Calculated properties

Calculations on interstitial Mo in diamond cubic Si [Fd-3m] (charge +1, spin 1/2, about C3v symmetry, nucleus: Si with 4 Si at 2.36 to 2.37 Å, 5.93 Å from the atom with the most spin, mean of 3 alike) with PBEsol on HSE06 geometries (remark: sensitive to the k-mesh) yield an integrated spin magnetization in the atom's Voronoi volume of 0.008 electrons.
With r2SCAN on HSE06 geometries, we obtain for a B atom occupying a C lattice site in beta-silicon carbide (3C polytype, charge 0, spin 1/2, about C1 symmetry, nucleus: C with 4 Si at 1.88 to 1.90 Å, 3.14 Å from the atom with the most spin) an integrated spin magnetization in the atom's Voronoi volume of 0.050 electrons.
Calculations on a vacancy of O next to a vacancy of O in monoclinic HfO2 [P21/c] (charge +1, spin 1/2, on the O site with 4 Hf at a mean 2.20 Å and the O site with 3 Hf at a mean 2.08 Å, about C1 symmetry, nucleus: Hf with 6 O at 2.03 to 2.23 Å, 5.19 Å from the atom with the most spin) with r2SCAN on HSE06 geometries yield an integrated spin magnetization in the atom's Voronoi volume of 0.034 electrons.
With PBEsol on HSE06 geometries, we obtain for an Ag atom occupying a Si lattice site in low quartz (silica) (charge 0, spin 1/2, about C2 symmetry, nucleus: Ag with 4 O at 1.89 to 2.05 Å, part of the defect, 2.05 Å from the atom with the most spin) (remark: HSE06, which gave the structure, may spread the hole too far) an integrated spin magnetization in the atom's Voronoi volume of 0.227 electrons.
Calculations on Si on N's site next to a vacancy of N in β-Si3N4 [P63/m] (charge -3, spin 1/2, on the N site with 3 Si at a mean 1.74 Å and the N site with 3 Si at a mean 1.74 Å, about C1 symmetry, nucleus: Si with 4 N at 1.69 to 1.75 Å, 5.23 Å from the atom with the most spin) with r2SCAN on HSE06 geometries yield an integrated spin magnetization in the atom's Voronoi volume of 0.013 electrons.